Calculated properties

According to r2SCAN+SOC, PdRb2S2 (space group Immm, orthorhombic) (+1% strain along [100], no Poisson relaxation) has a strain-induced change in total energy of 0.847 meV/atom and a uniaxial stress σ (positive in tension) of 1.017 GPa. According to MACE-MPA-0 (machine-learned potential), Co2FeSi (space group Fm-3m) (-3.6% uniaxial strain along [001]) has a strain-induced change in total energy of 5.494 meV/atom and a uniaxial stress σ (positive in tension) of -4.878 GPa. At the rVV10 level, PtHf2S6 (space group P-3m1, trigonal) (under uniaxial strain of +2% in the [11-20] direction) shows a strain-induced change in total energy of 3.576 meV/atom and a uniaxial stress σ (positive in tension) of 2.633 GPa. At the GFN1-xTB (tight binding) level, GeSi7 (space group P-4m2) (+1.5% biaxial strain in the (001) plane) shows a strain-induced change in total energy of 3.862 meV/atom and an average in-plane stress (tensile positive) of 1.814 GPa. At the DFT-LDA level, wurtzite MgSe (space group P63mc) (+2% biaxial strain in the (0001) plane) shows a strain-induced change in total energy of 5.087 meV/atom and an average in-plane stress (tensile positive) of 1.387 GPa. At the DFT (PBEsol) level, CdAs2 (space group I4122, tetragonal) ((110) biaxial strain, ε∥ = -4.5%, ε⊥ = 0) shows a strain-induced change in total energy of 44.96 meV/atom and an average in-plane stress (tensile positive) of -7.072 GPa. According to r2SCAN+SOC, HfSeH2 (space group Pmn21, orthorhombic) (under uniaxial strain of +2% in the [100] direction) has a strain-induced change in total energy of 3.135 meV/atom and a uniaxial stress σ (positive in tension) of 4.112 GPa. At the DFT (r2SCAN) level, In3Sc4N7 (space group R3m, rhombohedral) (under uniaxial strain of -3% in the [0001] direction) shows a strain-induced change in total energy of 12.07 meV/atom and a uniaxial stress σ (positive in tension) of -10.71 GPa. At the r2SCAN+rVV10 level, Al2ScCNO (space group R-3m, rhombohedral) (under uniaxial strain of +3% in the [11-20] direction) shows a strain-induced change in total energy of 10.09 meV/atom and a uniaxial stress σ (positive in tension) of 9.587 GPa. At the PET-MAD-S 1.6 (machine-learned potential) level, ordered FrBa0.5Sr0.5F3 (space group Fm-3m, cubic) ((111) in-plane biaxial strain of -2%) shows a strain-induced change in total energy of 0.943 meV/atom and an average in-plane stress (tensile positive) of -0.512 GPa. At the DFT (r2SCAN) level, RbCsGeCl4 (space group I4mm, tetragonal) (under uniaxial strain of +1% in the [110] direction) shows a strain-induced change in total energy of 0.241 meV/atom and a uniaxial stress σ (positive in tension) of 0.233 GPa. According to DFT (PBEsol), PbZnAg2S4 (space group I-4, tetragonal) ((001) in-plane biaxial strain of -1.5%) has a strain-induced change in total energy of 1.702 meV/atom and an average in-plane stress (tensile positive) of -0.791 GPa. At the MACE-MPA-0 (machine-learned potential) level, ZrHfN2O (space group I4mm, tetragonal) (under uniaxial strain of +1% in the [110] direction) shows a strain-induced change in total energy of 1.068 meV/atom and a uniaxial stress σ (positive in tension) of 1.924 GPa. According to PET-MAD-S 1.6 (machine-learned potential), Ag3PS4 (space group Pmn21, orthorhombic) ((100) in-plane biaxial strain of -0.5%) has a strain-induced change in total energy of 0.247 meV/atom and an average in-plane stress (tensile positive) of -0.383 GPa. At the DFT (PBEsol) level, ZnBa2SeO6 (space group Fm-3m, cubic) ((001) in-plane biaxial strain of +2.4%) shows a strain-induced change in total energy of 4.344 meV/atom and an average in-plane stress (tensile positive) of 2.175 GPa. At the AM05 level, Al4SiC4 (space group P63mc, hexagonal) (under uniaxial strain of +3% in the [1-100] direction) shows a strain-induced change in total energy of 9.568 meV/atom and a uniaxial stress σ (positive in tension) of 9.039 GPa. According to MACE-MPA-0 (machine-learned potential), In2AgCuSe2Te2 (space group P1, triclinic) (under +0.75% shear between [010] and [100]) has a strain-induced change in total energy of 0.114 meV/atom and a τ of 0.163 GPa. According to DFT (PBEsol), K2SeI4 (space group I4/mmm) (+2.25% shear strain between [001] and [110]) has a strain-induced change in total energy of 0.262 meV/atom and a τ of 0.090 GPa. At the DFT (PBEsol) level, ZnCu2SiS4 (space group Pmn21, orthorhombic) (under uniaxial strain of +1.5% in the [001] direction) shows a strain-induced change in total energy of 1.832 meV/atom and a uniaxial stress σ (positive in tension) of 2.222 GPa. At the DFT-LDA level, rock-salt PbSe (under +3% shear between [110] and [001]) shows a strain-induced change in total energy of 1.015 meV/atom and a τ of 0.461 GPa. At the DFT (PBEsol) level, Ru3TaGe2 (space group P4/mmm, tetragonal) (under uniaxial strain of -1.6% in the [001] direction) (remark: doubtful) shows a strain-induced change in total energy of 2.514 meV/atom. At the rMS-RPBEl level, ordered CsLaS0.5Se1.5 (space group P3m1, trigonal) ((0001) in-plane biaxial strain of +0.75%) shows a strain-induced change in total energy of 0.745 meV/atom and an average in-plane stress (tensile positive) of 0.489 GPa. According to hybrid DFT (HSE06), ordered Sn0.5Ge0.125Si0.375 (space group R3m, rhombohedral) (under +2.25% shear between [1-100] and [0001]) has a strain-induced change in total energy of 1.428 meV/atom and a τ of 0.738 GPa. At the DFT (PBEsol) level, wurtzite ZnTe (under +3.6% shear between [1-100] and [11-20]) shows a strain-induced change in total energy of 2.650 meV/atom and a τ of 0.841 GPa.